Computed values

According to HSE06, Hf on Al's site next to a vacancy of Al in alpha-Al2O3 (R-3c) (charge 0, spin 1, about C1 symmetry, nucleus: O with 4 Al at 1.85 to 2.10 Å, 5.55 Å from the atom with the most spin) has a ¹⁷O principal hyperfine coupling constant (smallest in magnitude) of -5.57 MHz, a ¹⁷O A-tensor eigenvalue of intermediate magnitude of -5.68 MHz, an oxygen-17 hyperfine interaction tensor eigenvalue farthest from zero of -42.5 MHz and a core-polarization contribution to the ¹⁷O isotropic hyperfine coupling constant of 10.0 MHz.